With HSE06 on r2SCAN+rVV10 geometries, we obtain for layered hexagonal (held flat) AlN with Lu on 16.7% of the cation sites (clamped to the wurtzite phase's (0001) plane at -1% biaxial strain, one quasi-random Al40Lu8N48 cell) (remark: not checked against measurements) an energy relative to the wurtzite film of 460.1 meV per formula unit.

With DFT-LDA, we obtain for Ca-substituted wurtzite ZnO (33.3% cation-site substitution) (no applied stress, one SQS realization with cell contents Zn32Ca16O48) (remark: not checked against measurements) a static permittivity perpendicular to c (at fixed strain) of 8.48 and a static permittivity along c (at fixed strain) of 10.87.

With HSE06 hybrid DFT, we obtain for wurtzite GaN co-doped with Mg (4.17% of cation sites) and Si (4.17% of cation sites) (no applied stress, one SQS realization with cell contents Ga44Mg2Si2N48) (remark: not checked against measurements) a static permittivity perpendicular to c (at fixed strain) of 9.25 and a static permittivity along c (at fixed strain) of 10.24.

With HSE06 hybrid DFT, we obtain for Cr-substituted wurtzite AlN (25% cation-site substitution) (zero stress, single Al36Cr12N48 SQS, monodomain state) (remark: the same calculation in r2SCAN+rVV10 missed its lab check) a piezoelectric constant d33,f of a clamped film (along c) of 9.45 pm/V.

Calculations on an N atom (in C2H6N; bonded to 2 C, and to 2 Ru of the surface) of the adsorbed product of the step Hf(NMe2)4 → Hf(NMe2)3* + NMe2* on bare Ru(0001) surface (coverage 0.99 × 10¹⁴ cm⁻²) with r2SCAN on r2SCAN+rVV10 geometries (remark: the product may have lower forms) yield a Bader charge of N (ground state) of -1.08 e, a Bader charge of N (with the core hole, counting its charge) of -1.13 e and an adsorbate's gain of Bader electrons with the core hole (which overstates the charge transfer) of 0.71.

Calculations on adsorbed Si2H6 on Si-terminated NbSi2(10-12) carrying 5.2 pre-adsorbed I per nm² (simulation cell of 1.53 nm² in the surface plane) with r2SCAN+rVV10//rev-vdW-DF2 (remark: a rough estimate, and no saddle) yield an energy to press the molecule through the layer, relative to the gas of 0.16 eV.

Calculations on the gas-phase dissociative ionization e⁻ + PH2(OSiMe3) → PH2 + OSiMe3⁺ (rearranged) + 2 e⁻ with ωB97M-V//ωB97X-D3(BJ) (remark: not checked against measurements) yield a thermochemical threshold energy at 0 K of 9.94 eV.

With PBEsol ΔSCF on r2SCAN+rVV10 geometries, we obtain for a surface W atom (bonded to 10 W, and to O and C of the adsorbate; level with the adsorbate-free surface's top heavy atom; one of 2 alike) beside reacted tricarbonyl(2,3-dimethylbutadiene)ruthenium (split into C8H10O2Ru (on W) and CO (on W)) on bare W(110) (coverage 0.88 per nm²) (remark: its lab check passed, but had no case like this; other products may be lower) a core-level W 4f7/2 binding energy (from the Fermi level, calibrated to one measured line) of 31.52 eV and a core-level W 4f7/2 binding-energy shift (relative to the substrate's own line) of 0.13 eV.

With r2SCAN meta-GGA, we obtain for interstitial H next to interstitial H in monoclinic HfO2 (space group P21/c) (charge 0, C1 symmetry) a bond length H-H (at the defect) of 0.742 Å and a net spin moment of 0 μB.

With RPBE on rescaled rev-vdW-DF2 geometries, we obtain for one As atom filling a single Si vacancy 0.6 Å beneath the Co/Si-terminated (100) facet of CoSi (remark: the same calculation in rev-vdW-DF2 missed its lab check on pure metals; the clean slab may be magnetic) a substitution energy (As taken from gaseous AsH3 minus 3/2 H2, Si returned to solid Si) of 0.22 eV.

With r2SCAN with semicore states, we obtain for a Ga atom (bonded to 6 O at 1.90 to 2.20 Å) in amorphous Ga2O3 (defect-free, quenched sample 4) (remark: such values missed their lab check; a learned potential made the glass) a quadrupole coupling C_Q of ⁷¹Ga of -19.1 MHz.

Calculations on Li on Al's site next to interstitial H in wurtzite AlN (space group P63mc) (in its lowest form at each charge) with DD-r2SCAN (remark: the spin is unsure; not checked against measurements) yield a relaxation volume (charge +1, Fermi level at the valence band top) of 6.6 Å³, a relaxation volume (charge +1, Fermi level at the conduction band bottom) of 13.6 Å³, a slope of the formation energy with tensile biaxial strain in the (001) plane (charge +1, Fermi level at the valence band top) of -21 meV/%, a slope of the formation energy with tensile strain under uniaxial stress along [100] (charge +1, Fermi level at the valence band top, minimum over orientations) of -9 meV/% and a slope of the formation energy with tensile strain under uniaxial stress along [100] (charge +1, Fermi level at the valence band top, maximum over orientations) of -7 meV/%.

Calculations on Hf(OMe)4 adsorbed on amorphous Si3N4 with 4.3 NH2 and 4.3 NH per nm² (coverage 0.86 per nm², intact) with ωB97M-V//r2SCAN+rVV10 (remark: not checked against measurements; one small patch, and a learned potential made the glass; counts from the monomer, though the vapour can be largely dimers; the surface is metastable, as it has a lower form) yield an adsorption energy (negative if bound) of -2.33 eV.

With B2GP-PLYP-D3(BJ)//ωB97X-D3(BJ), we obtain for the formation of the TiCl3⁺/Cl⁻ ion pair in electron collisions with free TiCl4 molecules (remark: not checked against measurements) a thermochemical threshold energy at 0 K of 9.26 eV.

With transition-state theory on ωB97M-V//r2SCAN+rVV10, we obtain for the reaction O-H* + HfCl4 → O-HfCl3* + HCl at a full inhibitor layer of aniline (bound by aniline + OH* → C6H6N* + H2O; 3.9 per nm²), less one molecule per cell, on amorphous Ta2O5 with 4.7 OH/nm² (1.27 nm² supercell, gas pressure 10 Pa) (remark: not checked against measurements; one patch of a glass that a learned potential made; the slab has a lower form; with estimated vibrations) a Arrhenius activation energy of the reaction from the adsorbed state (250 °C) of 1.01 eV, a log10 of the rate constant of the reaction from the adsorbed state in s⁻¹ (250 °C) of 3.4, a log10 of the reverse rate constant in s⁻¹ (250 °C) of 7.6 and a log10 of the reaction probability per collision (250 °C) of -1.8.

Calculations on the oxidation of the Si–H bond in SiHF2-H by HO2⁻ in water (multistep oxidation in 1 M etchant with 3 extra explicit solvent waters) with PBE0-D3(BJ)/SMD//B3LYP-D4 (remark: this method missed its lab check) yield a Gibbs energy of the fourth intermediate relative to the separated reactants (adduct, 25 °C) of -47.0 kJ/mol, a Gibbs energy of the fifth transition state relative to the separated reactants (H-O forms, Si-H breaks, O-O breaks and H transfer, 25 °C) of 8.8 kJ/mol and a Gibbs energy of the product complex relative to the separated reactants (25 °C) of -496.4 kJ/mol.

Calculations on a Sn-on-Si substitution next to a B-on-Si substitution in alpha-quartz SiO2 (space group P3221, #154) (charge 0, spin 1/2, about C1 symmetry, nucleus: Si with 4 O at 1.61 to 1.63 Å, 3.86 Å from the atom with the most spin) with DD-PBE0 on HSE06 geometries yield a net spin on the atom (in its Voronoi cell) of -0.001 electrons.

Calculations on gaseous Pb(OH)4⁻ (doublet, anion of: tetrahydroxolead) with ωB97X-D3(BJ) yield a zero-point energy of 1.358 eV.

With ωB97M-V without VV10//ωB97X-D3(BJ), we obtain for gaseous TaH2Cl2 (name: dichlorodihydridotantalum) a dipole moment of 0.99 D.

With RPBE//rev-vdW-DF2, we obtain for Si(CH3)3(N(C(CH3)(NCH(CH3)2))(CH(CH3)2)) adsorbed on Cu(111) (remark: the same calculation in rev-vdW-DF2 missed its lab check) an adsorption energy (negative if bound) of 0.59 eV and a formation energy (against CH4(g), NH3(g), SiH4(g) and H2(g)) of 10.25 eV.

Calculations on gaseous SOF2⁺ (doublet, cation of: thionyl fluoride) with ωB97X-D3(BJ) yield a harmonic wavenumber (mode 1 of 6 in ascending order) of 388 cm-1, a harmonic wavenumber (mode 2 of 6 in ascending order) of 402 cm-1, a harmonic wavenumber (mode 3 of 6 in ascending order) of 452 cm-1, a harmonic wavenumber (mode 4 of 6 in ascending order) of 907 cm-1, a harmonic wavenumber (mode 5 of 6 in ascending order) of 982 cm-1 and a harmonic wavenumber (mode 6 of 6 in ascending order) of 1270 cm-1.

Calculations on an In atom (with a share of the trapped electrons; neighbours O at 2.21, 2.25, 2.26 and 2.28 Å; nearest metal In at 2.83 Å; 1.59 Å from the defect) at an O vacancy holding one H (charge -1; as H on metal; the missing O was bonded to 3 In and 1 Ga; nearest metals In at 1.6 Å, In at 1.8 Å, In at 2.2 Å, Zn at 3.5 Å and Ga at 3.6 Å) in amorphous InGaZnO4 with r2SCAN meta-GGA (remark: such values missed their lab check, which had only other elements; a learned potential made the glass; metals trap two of the electrons, and in HSE06 such forms are almost never as stable as charge +1) yield a quadrupole coupling C_Q of ¹¹⁵In of -202 MHz and a field-gradient asymmetry η of 0.47.

With r2SCAN+rVV10, we obtain for wurtzite AlN with Lu on 8.33% of the cation sites (stress-free, one quasi-random Al44Lu4N48 cell, single domain) (remark: not checked against measurements) a piezoelectric constant e33 of 1.71 C/m², a piezoelectric constant e31 of -0.65 C/m², a piezoelectric constant e15 of -0.31 C/m² and a piezoelectric constant e31,f of a clamped film of -1.25 C/m².

Calculations on the reaction cyclo[CH2CH2CH2CH2CH2]* → cyclo[CH2CH2CH2CH2CH]* + H* on Si-terminated CoSi2(111) with optB88-vdW//rev-vdW-DF2 (remark: the same calculation in rev-vdW-DF2 missed its lab check) yield an activation barrier from the adsorbed reactant of 1.19 eV and an energy of the transition state relative to the gas-phase reactant of 0.70 eV.

Calculations on an adlayer of OH on Si-terminated TaSi2(10-12) (1.53 nm² cell) with RPBE//rev-vdW-DF2 (remark: not checked against measurements; the surface itself rearranges) yield a mean formation energy per adsorbate (3.9 per nm², against H2O(g) and H2(g)) of -0.69 eV, a mean formation energy per adsorbate (5.9 per nm², against H2O(g) and H2(g)) of -0.70 eV, a mean formation energy per adsorbate (7.9 per nm², against H2O(g) and H2(g)) of -0.67 eV, a mean formation energy per adsorbate (9.8 per nm², against H2O(g) and H2(g)) of -0.62 eV and a mean formation energy per adsorbate (11.8 per nm², against H2O(g) and H2(g)) of -0.61 eV.

Calculations on Al-substituted rutile TiO2 (8-f.u. supercell, 2 Al_Ti, 1 oxygen vacancy) (lowest-energy configuration found, (110) film under +2% biaxial strain, space group Cm, ideal rutile axes with a ≤ b) with DFT (PBEsol) (remark: not checked against measurements) yield a lattice constant a of 4.563 Å, a lattice constant b of 4.563 Å, a lattice constant c of 3.007 Å, a volume per formula unit of 31.30 Å³ and a largest deviation of a cell angle from 90° of 0.5 degrees.

With rev-vdW-DF2, we obtain for the reaction CHNH* → CH* + NH* on Si-terminated PtSi(011) (axes b < a < c) a C-N distance in the transition state (breaking bond) of 2.13 Å, a magnitude of the transition state's imaginary frequency (rigid slab) of 424 cm-1, a net Bader charge on the adsorbate in the transition state of -1.66 e and a zero-point correction to the forward barrier of -0.08 eV.

With rev-vdW-DF2, we obtain for the reaction SiH2Cl* → SiH2* + Cl* on Si-terminated tetragonal WSi2(112) (remark: this method missed its lab check) an activation barrier from the adsorbed reactant of 0.52 eV.

With B2GP-PLYP-D3(BJ)//ωB97X-D3(BJ), we obtain for the gas-phase dissociation C2N2 → NCC + N (parent molecule: cyanogen) (remark: not checked against measurements) a bond dissociation energy at 0 K of 8.73 eV.

With r2SCAN meta-GGA, we obtain for hydrogen interstitial (H_i) in amorphous In-Zn oxide with In:Zn = 1:1 (N = 162 atoms, sample 2) (remark: a learned potential made the glass; the activation energy is too high, to judge by measurements) a long-range migration barrier from the deepest site (charge +1) of 1.14 eV.

Calculations on Gd_Hf–V_O complex at the 180° (010) domain wall in orthorhombic Pca2_1 Hf0.5Zr0.5O2 (tetragonal pattern maintained, in-register polar layers, cation planes alternating along the c axis, defect charge +1, sites (0, 0, 0) and (0.25, -0.25, 0.25) in nonpolar parent coordinates, O site with CN = 3, DW area per defect 53 Å²) with LDA on r2SCAN+rVV10 geometries (remark: not checked against measurements; uncorrected for its images' field, which can attract the wall) yield a size of its energy difference between the two domains of 0.116 eV.

With transition-state theory on r2SCAN+rVV10, we obtain for the reaction Ta(NtBu)(NMe2)3 → Ta(NMe2)3* + NtBu* (Ta(NtBu)(NMe2)3 = (tert-butylimido)tris(dimethylamido)tantalum) on pristine Mo(110) (1.12 nm² supercell, gas pressure 10 Pa) (remark: this method missed its lab check on sticking probabilities; crowded by its periodic images; with estimated vibrations) a log10 of the net rate per site in s⁻¹, ignoring competing reactions (150 °C) of 3.7, a log10 of the net rate per site in s⁻¹, ignoring competing reactions (250 °C) of 4.1, a log10 of the net rate per site in s⁻¹, ignoring competing reactions (350 °C) of 4.0 and a log10 of the net rate per site in s⁻¹, ignoring competing reactions (450 °C) of 4.0.